Simulation summary

At the HSE06 hybrid DFT level, Rb3AgF4 [Immm] shows a calculated band-gap energy of 3.97 eV.

According to DFT (PBEsol), MnLaSi [P4/nmm] (keeping the LaMnGe lattice) has a calculated band-gap energy of 0.00 eV.